Computed values

- α-cristobalite SiO2(101) with 4.9 single silanols per nm², band of the O-C stretch of CH3 bonded to O (the lower in wavenumber of 2 such; one mode per cell) at the reacting site after the step O-Hf(OMe)3* → O-HfH(OMe)2* + H2C=O (earlier: Hf(OMe)4 monomer binds at O-H and loses OMe as MeOH), 1.6 nm² cell: PBEsol (remark: not checked against measurements; another conformer than in r2SCAN+rVV10; the product may have lower forms; rough, from few k-points) IR intensity per cell summed over both in-plane directions 310 km/mol
- β-Si3N4(0001) with 6.0 NH2/nm² and 6.0 NH/nm², band of the Si-N stretch of NH2 bonded to Si (mixed with the motion of the slab's own bonds; 5 modes per cell) at the reacting site before the step Mo(CO)6 → Mo(CO)5* + CO, slab model with a cell area of 1.5 nm²: r2SCAN+rVV10 (remark: not checked against measurements) surface-normal component of the infrared intensity per cell 110 km/mol